Simulation summary

[DFT (r2SCAN)] copper titanium chloride (Cu₂TiCl₆) (P3̄): net magnetic moment μ = 0.0 μB per atom
[r²SCANh] hafnium tin oxide (Hf₂SnO₆) (P2₁/c): atomic volume = 12 A^3/atom